| compound | case | theory | highest harmonic wavenumber [cm-1] |
|---|---|---|---|
| aqueous species Fe(C₄H₄O₅)(H₂O)₄⁺ | octahedral, sextet, ligand bound by 1 alcohol O and 1 carboxyl O, protonated at carboxyl O; ligand, in any protonation state: L-malate | B3LYP-D4/C-PCM with no outer waters | 3817 |